| Formula | System | Theory | Remark | In 3d chemical shift in binding energy, referenced to the average of all In sites in the defect-free film [eV] |
|---|---|---|---|---|
| a-InGaZnO4 model prepared by cooling at 270 K/ps | In atom (neighbours O at 2.10, 2.13, 2.19, 2.26 and 2.55 Å; H at 1.78 Å; nearest metal Ga at 3.01 Å; 1.78 Å from the defect) at an O vacancy holding two H (charge 0; as two H on metals; the missing O was bonded to 2 In and 1 Ga; nearest metals Ga at 1.8 Å, In at 2.3 Å, Zn at 2.8 Å, In at 2.9 Å and Zn at 3.5 Å) | LAK ΔSCF on r2SCAN geometries | not checked against measurements; a learned potential made the glass; includes a lasting rearrangement of the glass | 0.05 |